Simulation summary

At the HSE06 level, LiFeP3O9 in P212121 shows a max abs(m) in Fe atomic spheres of 3.48 μB.

At the HSE06 level, MnKICl2 in P2_1/m, no. 11 shows a max abs(m) in Mn atomic spheres of 4.34 μB.